| Formula | Symmetry | Functional | Softest optical mode frequency at q = 0 (negative if unstable) [cm⁻¹] |
|---|---|---|---|
| rhombohedral PtCu5Al2 | R-3m, No. 166 | PET-OMAD-S (machine-learned potential) | 59.73 |